Calculated properties

GGA-PBEsol run on CsKCd₂OSe₂ [Cm] finished: polycrystalline P-wave velocity = 2.819 km s⁻¹, shear sound speed (polycrystalline) = 1.584 km s⁻¹, elastic-constant Debye temperature TD = 175.0 K
WC run on NaHSe [C2] (remark: doubtful) finished: hole effective mass mh* harmonically averaged over directions = 1.272 m_e
r²SCAN+D3(BJ) run on InGaBr6 [C2] finished: lowest Γ-point phonon frequency excluding acoustic modes (imaginary reported as negative) = 59.12 cm-1
r²SCAN run on La₂RuP [Amm2] finished: D(E) averaged from about 0.2 eV below to about 0.2 eV above EF = 0.700 states/eV per atom, average Fermi velocity = 2.966 10⁵ m/s, direction-averaged Drude plasma frequency = 2.873 eV, direction-averaged resistivity scaling figure of merit (ρ0λ) = 20.86 10⁻¹⁶ Ω m²
GGA-PBEsol run on Ca₂CdNi₂ [Immm] finished: bulk modulus B0 = 63 GPa
r²SCAN run on YCu₄Al [F4̄3m] finished: volumetric mass density = 6.977 g cm⁻³, mean nearest-neighbour distance = 2.628 Å, lattice constant a = 7.063 Å, Y-site bond length averaged over the 16 nearest neighbours = 2.962 Å
GGA-PBEsol run on LaYSe₄ [C2/m] finished: average electronic part of the relative permittivity = 8.770, long-wavelength index of refraction (isotropic average) = 2.961
GGA-PBEsol run on YIn₂Al [P4/mmm] finished: calculated bandgap = 0.00 eV